ScGe2SbS5, sheet, +1% biaxial strain in its plane
functional: DFT-PBEsol
energy relative to the unstrained structure: 1.610 meV/atom
mean in-plane 2D stress (positive = tensile): 1.828 N/m

calcite-type gallium orthoborate (space group R-3c), +1.5% biaxial strain in the (0001) plane
functional: DFT-PBE
energy relative to the unstrained structure: 5.377 meV/atom
average in-plane stress (tensile positive): 6.665 GPa